Computed values

DFT (PBEsol) run on Cd2HgTe3 [I-4m2] finished: lowest optical-branch frequency at the BZ center (negative for an imaginary mode) = 25.84 cm-1
DFT (PBEsol) run on LiSbS2 [R-3m], fixed LiSbSe2 cell finished: lowest optical-branch frequency at the BZ center (negative for an imaginary mode) = -99.53 cm-1
PET-OMat-S (machine-learned potential) run on Li2BrI [R3m] finished: lowest optical-branch frequency at the BZ center (negative for an imaginary mode) = 32.86 cm-1
DFT (PBEsol) run on fcc ScH2 finished: lowest optical-branch frequency at the BZ center (negative for an imaginary mode) = 1023 cm-1
GFN1-xTB (tight binding) run on Ge3Si5 [Pmm2], +3% biaxial strain in the (001) plane finished: lowest optical-branch frequency at the BZ center (negative for an imaginary mode) = 84.09 cm-1
DFT (PBEsol) run on Pb2ZrTiO6 [Pmm2], +1% biaxial strain parallel to (001) finished: lowest optical-branch frequency at the BZ center (negative for an imaginary mode) = -65.04 cm-1
DFT (PBEsol) run on 2H-AlP, -2% uniaxial deformation along [1-100] finished: lowest optical-branch frequency at the BZ center (negative for an imaginary mode) = 96.84 cm-1, mean high-frequency relative permittivity = 8.403, mean long-wavelength refractive index = 2.899 [expt.: unstrained AlP (F-43m): electronic permittivity = 7.5 (300 K); unstrained AlP (zincblende, F-43m): refractive index = 3 (298 K)]
SevenNet-l3i5 (machine-learned potential) run on Cd2PtZn [P4/mmm] finished: lowest optical-branch frequency at the BZ center (negative for an imaginary mode) = 80.33 cm-1
PET-OMat-S (machine-learned potential) run on La2TiFeO6 [P4/mmm] finished: lowest optical-branch frequency at the BZ center (negative for an imaginary mode) = -74.47 cm-1
PET-OMAD-S (machine-learned potential) run on VWCN [R3m] finished: lowest optical-branch frequency at the BZ center (negative for an imaginary mode) = 209.3 cm-1
PBEsol+D3(BJ) run on tetragonal SnO finished: lowest optical-branch frequency at the BZ center (negative for an imaginary mode) = 118.0 cm-1
DFT (PBE) run on ScCu2GaO4 [P-3m1], -3% biaxial strain parallel to (0001) finished: lowest optical-branch frequency at the BZ center (negative for an imaginary mode) = 53.56 cm-1
vdW-DF-cx run on MgZnSe2 [P3m1], -0.8% biaxial strain in the (0001) plane finished: lowest optical-branch frequency at the BZ center (negative for an imaginary mode) = 57.84 cm-1
SevenNet-l3i5 (machine-learned potential) run on Ba2SrNb3O9 [P-3m1] finished: lowest optical-branch frequency at the BZ center (negative for an imaginary mode) = 67.30 cm-1
AM05 run on cuprite (Cu2O) finished: lowest optical-branch frequency at the BZ center (negative for an imaginary mode) = 68.13 cm-1
DFT (r2SCAN) run on Ru2GeSi [P21] finished: lowest optical-branch frequency at the BZ center (negative for an imaginary mode) = 138.9 cm-1
DFT (r2SCAN) run on Ca2ZrTiO6 [P4/mmm] finished: lowest optical-branch frequency at the BZ center (negative for an imaginary mode) = -200.4 cm-1
MACE-MPA-0 (machine-learned potential) run on Sr2ZrSnO6 [I4/m] finished: lowest optical-branch frequency at the BZ center (negative for an imaginary mode) = -80.54 cm-1
DFT (PBE) run on TaMo [Cmmm], +2.25% biaxial strain parallel to (100) finished: lowest optical-branch frequency at the BZ center (negative for an imaginary mode) = 160.4 cm-1
DFT (PBEsol) run on TaS2, sheet finished: lowest optical-branch frequency at the BZ center (negative for an imaginary mode) = 223.8 cm-1
DFT (PBEsol) run on ZnTe [F-43m], +1.5% biaxial strain parallel to (110) finished: lowest optical-branch frequency at the BZ center (negative for an imaginary mode) = 172.3 cm-1
DFT (PBEsol) run on Ga3AlP4 [P3m1], fixed Ga3AlAs4 cell finished: lowest optical-branch frequency at the BZ center (negative for an imaginary mode) = 67.76 cm-1
MACE-MPA-0 (machine-learned potential) run on YGaN2 [R-3m] finished: lowest optical-branch frequency at the BZ center (negative for an imaginary mode) = 89.15 cm-1
vdW-DF-C09 run on SrAuAs [P63/mmc], +3% biaxial strain parallel to (10-10) finished: lowest optical-branch frequency at the BZ center (negative for an imaginary mode) = 45.04 cm-1